With r²SCAN+rVV10, we obtain for Fd-3m YNi2(100) on Fm-3m TaN(100) a work of separation (WoS) of 2.58 J/m², a shortest nearest-neighbour distance across the interface of 1.99 Å and a Φ(YNi₂) − Φ(TaN) of 0.809 eV.
Calculations on Nb3Lu on amorphous ZrO2 with DFT-r2SCAN (remark: a learned potential made the glass; this method failed a lab check: effective work function on HfO₂) yield an effective work function of 3.62 eV.
Calculations on the junction between gallium antimonide and In₀.₈₇₅Al₀.₁₂₅As₀.₉₃₇₅Sb₀.₀₆₂₅, strained to GaSb (001) with HSE06 with spin–orbit coupling yield a CBM of In₀.₈₇₅Al₀.₁₂₅As₀.₉₃₇₅Sb₀.₀₆₂₅ relative to GaSb of -0.734 eV, a VBM of GaSb relative to In₀.₈₇₅Al₀.₁₂₅As₀.₉₃₇₅Sb₀.₀₆₂₅ of 0.543 eV, a theoretical band gap of GaSb of 0.589 eV and a theoretical band gap of In₀.₈₇₅Al₀.₁₂₅As₀.₉₃₇₅Sb₀.₀₆₂₅ of 0.398 eV.
Calculations on CuScS₂(11-20) on a silicon diselenide (100) substrate with r²SCAN+rVV10 yield a work of separation (WoS) of 0.328 J/m², a shortest nearest-neighbour distance across the interface of 2.92 Å and an interfacial dipole of 0.611 eV.
With r²SCAN+rVV10, we obtain for I41/amd Mo2N(001) on Pm-3m SrTiO3(100) a shortest nearest-neighbour distance across the interface of 2.04 Å and an interfacial dipole of -0.336 eV.
Calculations on lanthanum vanadium nitride (LaVN₃) (P1, #1) with DFT-r2SCAN yield a driving force (−ΔE) for reaction with solid copper of 0.00 eV per Cu atom and a weight gain in the first step of copper uptake of 0.0 %.
With r²SCAN+rVV10, we obtain for potassium tetrachloroplatinate (111) on a tin dioxide (100) substrate a work of separation (WoS) of 0.403 J/m², a shortest nearest-neighbour distance across the interface of 2.67 Å and an interfacial dipole of -0.828 eV.
Calculations on radium(100) on a magnesium(10-10) substrate with r²SCAN+rVV10 yield a work of separation (WoS) of 0.951 J/m², a shortest nearest-neighbour distance across the interface of 3.57 Å and a Φ(Ra) − Φ(Mg) of -1.22 eV.
Calculations on aluminum antimonide (110) with a Cu₂HgGeS₄(110) overlayer with r²SCAN+rVV10 with HSE06 band edges yield a VBM of Cu₂HgGeS₄ relative to AlSb of -0.0844 eV and a CBM of Cu₂HgGeS₄ relative to AlSb of -0.555 eV.
Calculations on PrMg(110) on a 4H silicon carbide (11-20) substrate with r²SCAN+rVV10 yield a shortest nearest-neighbour distance across the interface of 2.23 Å and an interfacial dipole of -1.73 eV.
Calculations on BiGa on amorphous Al2O3 with DFT-r2SCAN (remark: a learned potential made the glass) yield a workfunction of the detached gate metal of 4.14 eV and a work of separation W_sep without relaxation of 0.453 J/m².
With r²SCAN+rVV10 with HSE06 band edges, we obtain for pentatungsten trisilicide (110) deposited on trigonal silica(01-11) (remark: this method failed a lab check: a barrier's change between two metals on one substrate) an n-type Schottky barrier of 4.25 eV and a p-type Schottky barrier of 3.61 eV.
With r²SCAN+rVV10, we obtain for tetragonal molybdenum dioxide (100) on a zirconium silicon selenide (001) substrate a work of separation (WoS) of 0.288 J/m², a shortest nearest-neighbour distance across the interface of 2.93 Å and a Φ(MoO₂) − Φ(ZrSiSe) of 1.40 eV.
Calculations on Im-3m Na(111) on Fm-3m PtSn2(111) with r²SCAN+rVV10 yield a work of separation (WoS) of 1.12 J/m², a shortest nearest-neighbour distance across the interface of 2.96 Å and a Φ(Na) − Φ(PtSn₂) of -1.64 eV.
Calculations on I-42d CuAlS2(103) on Cmc21 Si2N2O(110) with r²SCAN+rVV10 yield a work of separation (WoS) of 1.68 J/m², a shortest nearest-neighbour distance across the interface of 1.79 Å and an interfacial dipole of 0.859 eV.
With r²SCAN+rVV10, we obtain for cadmium telluride (110) on a Ca₂PI(10-14) substrate a work of separation (WoS) of 0.548 J/m², a shortest nearest-neighbour distance across the interface of 2.59 Å and an interfacial dipole of 1.03 eV.
Calculations on gallium(010)/ML tin monoxide with r²SCAN+rVV10 with HSE06 band edges (remark: this method failed a lab check: a barrier's change between two contacts, against spectra) yield an n-type Schottky barrier of 1.64 eV and a p-type Schottky barrier of 2.35 eV.
Calculations on LaNi₂(110) on a Ru₂Si(010) substrate with r²SCAN+rVV10 yield a work of separation (WoS) of 3.42 J/m², a shortest nearest-neighbour distance across the interface of 2.25 Å and a Φ(LaNi₂) − Φ(Ru₂Si) of -2.59 eV.
Calculations on Sr on GaSb(001) with DFT-r2SCAN yield a γ_int of -3.10 J/m².
With HSE06 with spin-orbit coupling where it matters, at 300 K, we obtain for 8H-ZnS a HSE06 density-of-states hole mass m_dh of 1.29 m_0.
With r²SCAN+rVV10, we obtain for rhenium(10-11) on a copper(110) substrate, lattice match 3 a work of separation (WoS) of 3.95 J/m², a shortest nearest-neighbour distance across the interface of 2.40 Å and a Φ(Re) − Φ(Cu) of 0.602 eV.
With r²SCAN+rVV10, we obtain for PdCu₃(111) on a calcium magnesium nitride (0001) substrate a shortest nearest-neighbour distance across the interface of 2.10 Å and an interfacial dipole of 1.87 eV.
Calculations on lithium cobalt oxide (10-14) on a potassium magnesium hydride (100) substrate with r²SCAN+rVV10 yield a shortest nearest-neighbour distance across the interface of 1.59 Å.
Calculations on terbium on an aluminum antimonide (110) substrate with DFT-r2SCAN yield a γ_int of -1.87 J/m².
Calculations on Pm-3m NiAl(110) on Pnnm CrB4(100), fit 4 with r²SCAN+rVV10 yield a work of separation (WoS) of 3.73 J/m², a shortest nearest-neighbour distance across the interface of 1.98 Å and a Φ(NiAl) − Φ(CrB₄) of 0.463 eV.
With r²SCAN+rVV10, we obtain for F-43m BeTe(111)B on Pnma BaCu2S2(101) a work of separation (WoS) of 1.08 J/m², a shortest nearest-neighbour distance across the interface of 2.00 Å and an interfacial dipole of 0.471 eV.
With r²SCAN+rVV10, we obtain for titanium aluminum carbide 312 (0001) on an InGaP₂(100) [zincblende (110)] substrate, lattice match 2 a shortest nearest-neighbour distance across the interface of 2.41 Å and an interfacial dipole of 0.0780 eV.
With r²SCAN+rVV10, we obtain for molybdenum monocarbide (10-11) on a gold(111) substrate, lattice match 2 a work of separation (WoS) of 3.11 J/m², a shortest nearest-neighbour distance across the interface of 2.30 Å and a Φ(MoC) − Φ(Au) of -1.24 eV.
With r²SCAN+rVV10, we obtain for platinum silicide (100) on a trigonal germanium dioxide (10-10) substrate a shortest nearest-neighbour distance across the interface of 1.61 Å.
Calculations on the junction between In₀.₁₈₇₅Al₀.₁₂₅Ga₀.₆₈₇₅As and In₀.₀₆₂₅Ga₀.₉₃₇₅As₀.₈₁₂₅P₀.₁₈₇₅, strained to GaAs (001) with HSE06 with spin–orbit coupling yield a CBM of In₀.₀₆₂₅Ga₀.₉₃₇₅As₀.₈₁₂₅P₀.₁₈₇₅ relative to In₀.₁₈₇₅Al₀.₁₂₅Ga₀.₆₈₇₅As of 0.0836 eV, a VBM of In₀.₁₈₇₅Al₀.₁₂₅Ga₀.₆₈₇₅As relative to In₀.₀₆₂₅Ga₀.₉₃₇₅As₀.₈₁₂₅P₀.₁₈₇₅ of 0.0800 eV, a theoretical band gap of In₀.₁₈₇₅Al₀.₁₂₅Ga₀.₆₈₇₅As of 1.23 eV and a theoretical band gap of In₀.₀₆₂₅Ga₀.₉₃₇₅As₀.₈₁₂₅P₀.₁₈₇₅ of 1.39 eV.
With r²SCAN+rVV10 with HSE06 band edges, we obtain for germanium(100) with a lithium hydroxide (001) overlayer a VBM of LiOH relative to Ge of -2.11 eV and a CBM of LiOH relative to Ge of 3.41 eV.
Calculations on arsenic(0001) deposited on tungsten disulfide (0001) with r²SCAN+rVV10 with HSE06 band edges (remark: this method failed a lab check: a barrier's change between two metals on one substrate) yield an n-type Schottky barrier of 0.398 eV and a p-type Schottky barrier of 1.11 eV.